Computed values

La2Na2Si3O10 in I4/mmm, -2.4% biaxial strain in (001), no Poisson relaxation by PET-OMAD-S (machine-learned potential) → ΔE vs. the undeformed cell 15.32 meV per atom, average of the two in-plane principal stresses (tension taken as positive) -8.957 GPa
TaAlK4Cl12 in R-3m, +2.4% (10-10) biaxial strain by MACE-MPA-0 (machine-learned potential) (remark: doubtful: it relaxed to a cell whose proportions differ from the given one's by over 8%) → ΔE vs. the undeformed cell 0.701 meV per atom, average of the two in-plane principal stresses (tension taken as positive) 0.183 GPa
Ga5InN4As2 in Cm, uniaxial [010] strain of +1.5% by PBEsol → ΔE vs. the undeformed cell 1.616 meV per atom, uniaxial stress (tension positive) 2.471 GPa
SnSi11 in C222, +1.6% biaxial strain in the (001) plane by PBEsol (remark: doubtful) → ΔE vs. the undeformed cell 5.574 meV per atom